First-principles data

P_Si–H complex near the Si(001)/Si3N4 interface, z = 1.2 Å into Si, with z = 0 at interface 1 | hybrid DFT (HSE06) (remark: one site in one model; this method missed its lab check) | isotropic hyperfine constant a_iso for P-31 on the atom carrying the most spin, charge state +1: 369.4 MHz
substitutional P on an In site near the Al2O3/InP(001) interface with In-terminated InP, IF 1, upper cation-terminated (001) InP face against Al2O3, depth 0.4 Å in InP, NN: 3 O, 2 P | hybrid DFT (HSE06) (remark: one site in one model; this method missed its lab check) | isotropic hyperfine constant a_iso for P-31 on the atom carrying the most spin, charge state -1: 334.1 MHz